DD-RSH-CAM run on cubic SrTiO3 (Pm-3m), interstitial Ar (remark: the guest may have taken a host atom's site) finished: d_min(Ar–Ti), q = 0 = 2.44 Å